Calculated properties

With r²SCAN on r²SCAN+rVV10 geometries, we obtain for heavily Cd-doped γ-InSe (R3m), [Cd] = 5.3×10²⁰ cm⁻³ (3.12% of In sites) (bulk, neutral dopants in a periodic supercell, site with 3 Se and 1 In neighbors below the layer midplane (along z), pristine r2SCAN+rVV10 lattice constants, 3m site symmetry, SOC neglected) (remark: the same calculation in HSE06 missed its lab check; another form is close in energy, and other methods may prefer it) a conductivity effective mass along c for the undoped host with rigid bands at the same hole concentration of 0.249 m_e and an optical mass for E ⊥ c in the rigid-band model of the undoped crystal at matched hole density of 1.37 m_e.
Calculations on an O atom (bonded to 4 In and 1 Zn at 2.13 to 2.50 Å) in amorphous indium zinc oxide with an atomic In:Zn ratio of 2:1 (no defects, quench #4) with r²SCAN (remark: such values missed their lab check; a learned potential made the glass) yield a NQCC C_Q for ¹⁷O of -1.57 MHz and an electric field gradient asymmetry parameter of 0.24.
With DD-RSH-CAM, we obtain for Sc on Sb's site in stibnite Sb2S3 (Pnma) (on the 4c site with 5 S neighbours at a mean 2.70 Å) (remark: a further charge may be stable) a maximum stable charge state of 2 e and a lowest stable charge state of -2 e.
Calculations on 4H-SiC(0001), with one H on each top Si atom, after replacing 1.0 H per nm² by I (0.98 nm² cell) with HSE06//r²SCAN+rVV10 (remark: on the hexagonally stacked one of this polytype's two terraces; r2SCAN+rVV10 missed its lab check on level shifts) yield an E_HOMO of the slab's top half (vs. vacuum level) of -6.90 eV and a CBM of the slab's upper half vs. vacuum of -3.24 eV.
With ωB97M-V//ωB97X-D3(BJ), we obtain for the gas-phase dissociation Y(NEtMe)2(OH)⁻ → Y(NEtMe)(OH) + NEtMe⁻ (remark: not checked against measurements) a dissociation energy D_0 of 3.23 eV.
With rev-vdW-DF2, we obtain for N2O adsorbed on the (111) face of rhodium after preadsorption of 1.9 C5H4CH3 groups per nm² (cell cross-section 1.57 nm^2) a shortest adsorbate-to-substrate N–Rh bond distance of 2.00 Å, a shortest adsorbate-to-substrate O–Rh bond distance of 2.06 Å, an internal N-N bond length of the adsorbate of 1.21 Å and a r(N–O) within the adsorbate of 1.35 Å.
With r²SCAN, we obtain for Os migration by the vacancy mechanism in ZrSi2 (Cmcm) (on Zr's site, paired with a vacancy of Zr, axes c < a < b) (remark: not checked against measurements) a solute–vacancy binding energy (positive = attractive) of 0.19 eV.
With binary-encounter-Bethe (BEB) theory on G0W0 levels//ωB97X-D3(BJ), we obtain for gaseous norbornadiene (name: bicyclo[2.2.1]hepta-2,5-diene) (remark: not checked against measurements) an E(σ_max) for electron-impact ionization of 72 eV.
Calculations on N on O's site next to Zr on Al's site in α-Al2O3 (R-3c) (charge 0, C1 symmetry) with RPBE at r²SCAN's lattice yield an interatomic distance d_N–Al from the defect N, averaged over 2 adjacent Al atoms of 1.861 Å.
Calculations on the reaction Co(Me-amd)2* → Co(CH3NC(CH3)NCH2)(Me-amd)* + H* on Co/Si-terminated CoSi(100) precovered with 3.8 I per nm² (1.56 nm² cell, Me-amd: N,N'-dimethylacetamidinate) with optB88-vdW//rev-vdW-DF2 (remark: the same calculation in rev-vdW-DF2 missed its lab check on clean surfaces' barriers; the barrier may be far too high, as the path may not begin at the reactant's lowest pose; the search may have missed a lower arrangement of the layer) yield an activation energy from the adsorbed reactant of 2.24 eV.
With r²SCAN with HSE06 band edges + a polaron self-interaction correction, we obtain for the Ca_Ga defect in Al7GaN8 (Cm, No. 8) (ordered alloy, under the most favorable growth conditions for the defect, Δμ_Ca = -1.25 eV and Δμ_Ga = -0.27 eV relative to the elemental phases) (remark: not converged with the cell's size; not checked against measurements) an E_form at the VBM (q = 0) of 3.56 eV.
Calculations on Sr-doped monoclinic HfO2 (P21/c) with Sr on 3.12% of cation sites and charge-compensating vacancies on 1.56% of O sites (film constrained in plane to the (001) net of the polar phase, biaxially strained by +2%, own lowest-energy orientation, alloy modeled by one Hf31SrO63 SQS) with HSE06 on r²SCAN+rVV10 geometries (remark: not checked against measurements) yield an energy referenced to the polar Pca21 film of -78.3 meV per formula unit.
Calculations on La on Hf's site in HfO2 (Pca21) (net spin 1 μB at charge 0 and 0 μB at charge -1) with HSE (remark: the same atoms are lower as another defect) yield a total mass-weighted distortion ΔQ (0/-1) of 3.23 amu^½ Å and a largest shift in atomic position between the relaxed 0 and -1 charge states of 0.23 Å.
With r²SCAN, we obtain for an O atom (bonded to 4 Zn; 3.58 Å from the defect) at an O vacancy holding two H (charge 0; as two H on metals; the missing O was bonded to 2 Ga and 1 Zn; nearest metals Ga at 1.8 Å, Zn at 2.0 Å, Ga at 2.8 Å, Zn at 3.2 Å and Zn at 3.3 Å) in amorphous gallium zinc oxide with an atomic Ga:Zn ratio of 1:5 (remark: not checked against measurements; a learned potential made the glass; includes a lasting rearrangement of the glass; with the core hole its sign may differ) an initial-state O 1s core-level binding energy shift relative to the O average in the defect-free film of -0.20 eV and an initial-state O 1s core-level shift (CLS) from the same atom's binding energy in the pristine structure of -0.04 eV.
Calculations on S in place of one Mo atom 5.2 Å below the Mo(111) surface with rev-vdW-DF2 yield a height of S relative to the top atomic plane of the clean surface of -5.37 Å, a S displacement from the ideal lattice site of 0.30 Å, a S–Mo nearest-neighbour distance of 2.48 Å, a Bader charge of the sulfur atom of -0.93 e and a maximum displacement of the host atoms of 0.08 Å.
Calculations on ZnO in the flat-layer P6_3/mmc-type hexagonal structure (planarity imposed), 8.33% of cation sites occupied by Ca (lattice-matched in plane to wurtzite (0001), biaxially strained by +3%, one SQS supercell (Zn44Ca4O48)) with r²SCAN+rVV10 (remark: not checked against measurements) yield a relative energy with respect to the wurtzite film of 92.0 meV per formula unit.
With DLPNO-CCSD(T)/CBS//B3LYP-D4 plus ωB97M-V/SMD solvation, we obtain for hydrolytic cleavage of the silicon–oxygen bond of the SiO2 model compound Si(OH)2F-OSiH3 by H2O in an aqueous medium (no additional explicit H2O molecules, 1 mol/L etchant, associative route) (remark: this method missed its lab check; the change with temperature is unreliable) a lg(k/s⁻¹) per bond from Eyring theory in pure H2O at 80 °C of -8.1 and a lg(k/s⁻¹) per bond from Eyring theory in pure H2O at 160 °C of -5.2.
Calculations on the gas-phase reaction of Ta(CH3)3Cl2 with CH3C(O)OH to form Ta(CH3C(O)O)(CH3)3Cl by proton transfer and HCl elimination with PW6B95-D3(BJ)//ωB97X-D3(BJ) (remark: the same calculation in ωB97M-V missed its lab check on activation energies; the saddle lies below the separated products) yield a ΔH‡ (298 K, singlet path, vs. separated reactants) of -2.2 kJ mol⁻¹.
Calculations on the V_Si–Sb_Si complex in diamond cubic Si (Fd-3m, No. 227) (global-minimum configuration found for each charge state) with HSE (remark: the spin is unsure) yield a (0/+1) charge transition level above the VBM of 0.21 eV, a d(E_T − E_V)/dp, +1/0 level of -15 meV/GPa and a pressure coefficient of the energy separation from the (+1/0) level up to the CBM of -3 meV/GPa.
With ωB97M-V/SMD//B3LYP-D4, we obtain for the aqueous cleavage of the Si-Si bond of Si(OH)-Si at a corner of a ten-atom cage cut from silicon and capped with H, as on a (111) face (a cluster model of silicon) by water (helped by H3PO4) (associative pathway, 3 additional explicit waters, etchant concentration 1 mol/L) (remark: this method missed its lab check) an in vacuo electronic energy contribution to the free energy of activation at 25 °C of 14.1 kJ mol⁻¹, a contribution of implicit solvation to the free energy of activation at 25 °C of 43.0 kJ mol⁻¹, a ΔZPE term of the free-energy barrier ΔG‡ at 25 °C of -9.1 kJ mol⁻¹, a ΔH_therm contribution to ΔG‡(25 °C) of 0.9 kJ mol⁻¹ and a −TΔS‡ at 25 °C of 53.7 kJ mol⁻¹.
Calculations on the Ni_Ta defect in N5Ta4 (I4/m, No. 87) (element-rich limits at μ_i = μ_i(pure element) or where a vacancy formation energy reaches zero, other compounds neglected) with RPBE on r²SCAN geometries (remark: not checked against measurements) yield a defect formation energy of dissolved Ni, Ta-rich chemical potentials, bulk Ni reference of 3.04 eV and a defect formation energy of dissolved Ni, N-rich chemical potentials, bulk Ni reference of 1.27 eV.
Calculations on a regular Si-O bond near the interface of HfO2/SiO2 on Si0.75Ge0.25(001) strained to Si (1.7 Å into the amorphous SiO2 from interface 1, the upper (001) face of Si0.75Ge0.25 against SiO2, total charge 0, reaction: among the atoms of Si-O + H2, a step that breaks Hf-H and H-H and forms O-H and Si-H) with r²SCAN + harmonic transition-state theory (remark: one path at one site in one model; a more direct path may be much lower; only H's modes are counted; no tunnelling; not checked against measurements) yield a KIE (k_H/k_D) of the forward reaction at 125 °C of 1.6, a KIE (k_H/k_D) of the forward reaction at 400 °C of 1.8, a kinetic isotope effect on the reverse rate constant, k_H/k_D, at 125 °C of 3.3 and a kinetic isotope effect on the reverse rate constant, k_H/k_D, at 400 °C of 2.2.
Calculations on S trapped at a vacancy of N in TiAlN2 (I41/amd) with r²SCAN (remark: not checked against measurements; the small cell strains the interstitial, raising its energy) yield a log10 of the vacancy concentration per host atom required to trap 50% of the S at 100 °C of -86.7, a log10 of the vacancy concentration per host atom required to trap 50% of the S at 400 °C of -48.0 and a log10 of the vacancy concentration per host atom required to trap 50% of the S at 800 °C of -30.0.
Calculations on a missing oxygen atom with 2 added hydrogen atoms near the Ge(001)/HfO2 interface (interface 1 (upper Ge(001) against HfO2) + 0.4 Å into a-HfO2) with HSE (remark: one site in one model; the passivant doesn't stay bonded at the defect) yield a total spin magnetic moment (q = +2) of 0.00 Bohr magnetons.